Simulation summary

Compound & Symmetry & Functional & Remark & Result \\
\hline
tapiolite-(Mn) (manganese tantalate) & - & r²SCAN+U & - & elastic constant (C11) 255 GPa; elastic constant (C12) 166 GPa; elastic constant (C13) 138 GPa; elastic constant (C33) 391 GPa; elastic constant (C44) 77.2 GPa; elastic constant (C66) 187 GPa \\
CeSe₂Cl₂ & C2/m, no. 12 & r²SCAN+rVV10 & - & field gradient Vzz (Cl) 3.49 ×10²¹ V/m²; field gradient's asymmetry (Cl) 1; quadrupole coupling size (Cl) 6.89 MHz; highest NQR line (Cl) 3.98 MHz \\
CaMgCu2Ge2 & P-3m1 & r²SCAN & metallic, and in good metals electrons carry most of the heat & bulk over shear modulus 1.56; longitudinal sound speed 5.14 km/s; transverse sound speed 3.02 km/s; mean sound speed 3.35 km/s; Debye temperature 382 K; minimum lattice thermal conductivity 0.92 W/(m K) \\
B2 RuV & - & r²SCAN & - & plasma frequency 6.62 eV; rms Fermi velocity 4.83 ×10⁵ m/s; resistivity times mean free path 5.81 ×10⁻¹⁶ Ω m²; spin polarisation of current 49 % \\
AlMg₂Sc₃ & P4/mmm, no. 123 & r²SCAN & - & electrons per atom (filled shells, Sc 3d) 2.0; band centre from the Fermi level (filled shells, Sc 3d) -1.15 eV; electrons per atom (filled shells, Al 3p) 2.7; band centre from the Fermi level (filled shells, Al 3p) -2.29 eV \\
Au₂AgMg₄ & R3̄m, no. 166 & r²SCAN & - & states at the Fermi level 0.28 per eV per atom \\
C₃₆H₃₆N₂O₃Zn & C2, no. 5 & r²SCAN+rVV10 & - & electron density of states mass 15 m_e; effective density of conduction states at 300 K 1.4e+21 per cm³; distance to the next conduction band 0.03 eV; hole mass 15 m_e; hole density of states mass 8.3 m_e; effective density of valence states at 300 K 6e+20 per cm³ \\
Cs2CrVS4 & Fddd & r²SCAN+rVV10 & - & energy above hull 75 meV/atom; cohesive energy 4.07 eV/atom; density 3.48 g/cm³ \\